Crystal & System & Method & Remark & Result \\
\hline
Cl$_{2}$ adsorbate on θ-TaN(0001) with 100% NH occupancy of the next N layer sites & coverage 1.12 per nm², intact & r2SCAN+rVV10 & an idealized termination; at best metastable, as a reacted form is lower in r2SCAN+rVV10 & shortest hydrogen bond (N-H···Cl, from the surface's H to the acceptor) 2.41 Å; largest change in Cl-Cl bond length on adsorption 0.231 Å \\
EtSH adsorbed on GaN(10-10), with one F on each top Ga and one H on each top N & coverage 1.01 per nm², intact & r2SCAN+rVV10 & - & shortest hydrogen bond (N-H···S, from the surface's H to the acceptor) 2.53 Å \\